Simulation summary

Crystal	System	Functional	Remark	Electrostatic potential step at -2 V/nm [mV]	Electrostatic potential step at -1 V/nm [mV]	Electrostatic potential step at -0.4 V/nm [mV]	Electrostatic potential step at 0 V/nm [mV]	Electrostatic potential step at 0.4 V/nm [mV]	Electrostatic potential step at 1 V/nm [mV]
CuInP2S6-type monolayer of CuBiP2Se6 in its polar form	the polar form is taken with its dipole pointing up, in an applied vertical field D/ε0, positive upward, atoms held fixed, steps are vacuum above minus below, without the applied field's own drop	LDA	not checked against measurements	-803.2	-239.1	99.2	324.8	550.3	888.6